Calculated properties

## Ga-Zn-O in the amorphous phase (Ga:Zn at. ratio 5:1), Ga atom (bonded to 4 O; 3.16 Å from the defect) at an O vacancy (charge 0; the missing O was bonded to 2 Ga and 1 Zn; nearest metals Ga at 1.6 Å, Ga at 1.6 Å, Zn at 2.3 Å, Ga at 2.9 Å and Ga at 3.2 Å)
r²SCAN results
remark: such values missed their lab check; a learned potential made the glass
nuclear quadrupole coupling constant C_Q of ⁷¹Ga: -11.0 MHz
quadrupolar asymmetry parameter η_Q: 0.58

## gaseous BMe2(tBu)⁺, doublet, cation of: (tert-butyl)dimethylborane
ωB97X-D3(BJ) results
energy of zero-point vibrations: 5.354 eV

## gaseous TiCpBr2, name: dibromo(cyclopentadienyl)titanium
ωB97M-V//ωB97X-D3(BJ) results
remark: not checked against measurements; unsure, as CCSD(T) disagrees
vertical ionisation energy (VIE): 7.96 eV

## amorphous In-Ga-Zn oxide (In:Ga:Zn = 1:2:1), Zn atom (bonded to 4 O; 3.25 Å from the defect) at an O vacancy (charge +2; the missing O was bonded to 1 In and 2 Ga; nearest metals Ga at 2.0 Å, In at 2.4 Å, Ga at 3.0 Å, Ga at 3.1 Å and Ga at 3.2 Å)
LAK on r2SCAN geometries results
remark: such values missed their lab check; a learned potential made the glass
nuclear quadrupole coupling constant C_Q of ⁶⁷Zn: -35.0 MHz

## (0001) facet of LaF3, ligand transfer F* + GaCl3 → Cl* + GaFCl2, which hands Cl to a top La atom (originally bonded to 9 F), 1.33 nm^2 surface supercell
RPBE//r2SCAN+rVV10 results
remark: not checked against measurements
ΔE_ads before reaction (negative if bound): -0.47 eV
ΔE_r from isolated reactants to desorbed products: 0.39 eV
energy of the adsorbed product state with respect to the separated reactants: 0.60 eV
energy to desorb the gaseous product: -0.21 eV

## a single Bi adatom on Pd(100)
RPBE results
remark: the same calculation in r2SCAN+rVV10 missed its lab check on metal adatoms; the slab's magnetism may be an artefact
adsorption energy relative to the free atom (negative = bound): -4.058 eV

## H-terminated Si(100)-(2×1) (one H per dimer atom), etch step (*Si)2(*SiH)SnH + H2O2(g) → (*Si)(*SiH)SnH(OH) + *Si(OH) (H2O2 breaking the Sn-Si back bond; Sn in place of the reacting Si atom), supercell cross-section 1.18 nm²
r2SCAN+rVV10 results
remark: its electronic state is in doubt; the saddle may be that of another motion
ZPE correction to E_a (adsorbed state → TS): -0.10 eV
zero-point energy correction to the TS energy with respect to the isolated reactants: -0.06 eV

## H-terminated Ge(100)-(2×1) (one H per dimer atom), surface Ge atom (bonded to 3 Ge, and to C of the adsorbate; level with the adsorbate-free surface's top heavy atom) beside the adsorbed product of the step Ge-H* + ZnEt2 → Ge-Et* + ZnHEt, surface coverage 0.78 nm⁻²
PBEsol ΔSCF on r2SCAN+rVV10 geometries results
remark: a 3p hole stands in for the 3d one; the product may have lower forms
Ge 3d5/2 binding energy (referenced to the vacuum level of the adsorbate-free surface, calibrated to one measured line): 33.76 eV
Ge 3d5/2 binding energy shift relative to the substrate peak: 0.06 eV

## cubic Y2O3 in Ia-3, Si substituting for Y (Si_Y), Y sublattice position coordinated by 6 O atoms, mean separation 2.28 Å, total spin magnetization 1 μB (charge state 0), 0 μB (charge state -1), metastable state of the -1 defect
HISS results
remark: one charge is never the lowest (negative U); a lower electronic state was found; such values missed their lab check
vertical electron photoionization energy of the defect in charge state -1: 1.07 eV

## bare Ir(111), C atom (bonded to 3 H and N; one of 4 alike) of intact adsorbed W(NtBu)2(NMe2)2, coverage 0.63 per nm²
PBEsol ΔSCF on r2SCAN+rVV10 geometries results
remark: its lab check passed, but had no case like this
binding energy of the C 1s photoemission line (zero at the Fermi level, calibrated using one measured line): 284.84 eV

## carbon at the [1-10] tilt Σ3 (111) symmetric coincidence-site-lattice grain boundary in BCC Ta, one impurity atom per 0.76 nm²
PBEsol results
remark: only its sign in r2SCAN was checked against measurements
Rice-Wang change in work of separation per solute atom, solute at its most stable site on either fracture surface (negative if embrittling): 0.75 eV

## amorphous In-Ga-Zn-O (In:Ga:Zn = 4:1:1), Ga atom (bonded to 5 O at 1.87 to 2.07 Å), defect-free, melt-quenched sample 6
LAK on r2SCAN geometries results
remark: such values missed their lab check; a learned potential made the glass
nuclear quadrupole coupling constant C_Q of ⁷¹Ga: -17.9 MHz

## diffusion of the O interstitial or interstitialcy along the Σ5 (310)[001] symmetric tilt grain boundary in rock-salt TiN
PBEsol results
remark: not checked against measurements
ΔE_m ([001]): 2.61 eV
ΔE_m ([1-30]): 2.78 eV
migration barrier along the easiest direction, referenced to bulk: 1.77 eV
migration barrier in the easiest direction minus the bulk's, plus the segregation energy: -2.84 eV

## Cu at the Σ5 (210)[001] symmetric tilt grain boundary in bcc W, one solute atom per 0.90 nm²
PBEsol results
remark: only its sign in r2SCAN was checked against measurements
Rice-Wang change in work of separation per solute atom, solute at its most stable site on either fracture surface (negative if embrittling): -0.80 eV

## TiC in Fm-3m, Ca migration by the vacancy mechanism, on Ti's site, paired with a vacancy of Ti
optB86b-vdW on r2SCAN geometries results
remark: not checked against measurements
solute–vacancy binding energy (positive = attractive): 1.61 eV

## amorphous InGaZnO4 with a low mass density of 4.75 g cm⁻³, Zn atom (bonded to 3 O; 2.43 Å from the defect) at two interstitial H from a split H2 (charge 0; as one H on metal and a hydroxyl; the metals nearest to either H are In at 1.7 Å, Zn at 2.4 Å, Zn at 2.4 Å, In at 2.8 Å and Zn at 3.4 Å)
LAK on r2SCAN geometries results
remark: such values missed their lab check; a learned potential made the glass; the structure isn't a minimum in HSE06
nuclear quadrupole coupling constant C_Q of ⁶⁷Zn: -50.2 MHz